compound  case  theory  remark  adsorption energy prior to reaction, negative for binding [eV]  net reaction energy including product desorption, from separated reactants to separated products [eV]  E_rxn at the most stable site found (separated products vs. separated reactants) [eV]  reaction energy to the adsorbed product state, referenced to the separated reactants, before desorption [eV]  ΔE_des of the gaseous product [eV]
α-cristobalite SiO2(101) with 4.9 single silanols per nm²  reaction O-H* + V(NMe2)4 → O-V(NMe2)3* + HNMe2 (first ligand exchange), 1.63 nm² cell  HSE06-D3(BJ)//r²SCAN+rVV10  not checked against measurements  -0.99  -1.15  -1.40  -1.21  0.06